We ran r2SCAN+rVV10 on a Si dangling bond (backed by two O and one Si) near the interface of SiO2 on Si0.75Ge0.25(110) strained to Si (1.4 Å into the amorphous SiO2 from interface 1, total charge 0, reaction: Si• + H2 → Si-H + H) (remark: one path at one site in one model; the same calculation in HSE06 missed its lab check) and found that its reaction energy from isolated reactants to isolated products is 0.83 eV.
When a Si dangling bond (backed by three Si, a model of the Pb1 centre) near the interface of Si<sub>4</sub>O<sub>5</sub>N<sub>2</sub> layer on Si(001) (1.0 Å into the Si from interface 2, total charge 0, reaction: Si• + H2 → Si-H + H) is calculated with r2SCAN meta-GGA (remark: one path at one site in one model; the same calculation in HSE06 missed its lab check), the reaction energy from isolated reactants to isolated products is 1.32 eV.